Simulation summary

InAlN2 in Pna21
functional: HSEsol
theoretical E_g: 2.8 eV
observed: Al0.5In0.5N (alloy, wurtzite, P63mc): optical gap 2.56 eV (film, sputtered on sapphire, degenerate n-type 10^20-10^21 cm-3, Burstein-Moss shifted)

HfPtS2Se2 in P-3m1, Br_{Se} center, 1 in 8
functional: MS0
largest atomic spin magnetic moment: 0.089 Bohr magnetons

iridium trioxide in R-3c, (11-20) face, 9.6 Å film
functional: vdW-DF2
workfunction: 6.7 eV

ordered Tl8Al0.5Ga0.5 in C2/m
functional: SOGGA
density of states within about 0.4 eV of the Fermi energy: 0.440 states/eV per atom

Sr2PdCu3Sn4 in C222, La_{Sr} center, 1 in 6
functional: r2SCAN meta-GGA
density of states within about 0.4 eV of the Fermi energy: 0.426 states/eV per atom

Au4Zn3In in P4/mmm, neutral Zn vacancy (site 1 of 3), 32-atom cell
functional: GGA-PBEsol
remark: doubtful
density of states within about 0.4 eV of the Fermi energy: 0.278 states/eV per atom

ScRuSi in P-62m
functional: GGA-PBEsol
volume: 15 Å3/atom

Ba2Cu3O5 in Cmmm, (100) surface, 4.0 Å film
functional: GGA-PBEsol
workfunction: 4.1 eV